DFT results

trigonal HfSn$_{4}$S$_{3}$Se$_{7}$ (P3m1, trigonal), iron atom occupying a tin lattice site (site 3 of 4), 1 in 12 by r2SCANh -> calculated E$_{LUMO}$ − E$_{HOMO}$ 0.000 eV, net μ$_{spin}$ per cell 2 μ_B, largest single-site spin moment (m$_{max}$) 2.795 μ_B